| crystal | symmetry | functional | MLIP molecular adsorption energy of N2 (MLIP-relaxed structures) [eV] |
|---|---|---|---|
| (110)-oriented YMo4Ge2 surface | Pnnm | PET-MAD | -1.15 |